rutile tin dioxide (P4<sub>2</sub>/mnm), arsenic incorporated on the oxygen sublattice, charge +3, As relaxed off the site, like an interstitial beside a vacancy, no free-carrier scattering, 1e20 defects/cm³, averaged over directions; HSE06 (partly with r2SCAN force constants) + T-matrix and Boltzmann transport (remark: the same calculation in r2SCAN missed its lab check on dopants that give free carriers; the defect's scattering is probably a little low); lattice contribution to the thermal conductivity at 200 K: 29.2 W m⁻¹ K⁻¹; lattice contribution to the thermal conductivity at 400 K: 18.0 W m⁻¹ K⁻¹; lattice contribution to the thermal conductivity at 600 K: 13.3 W m⁻¹ K⁻¹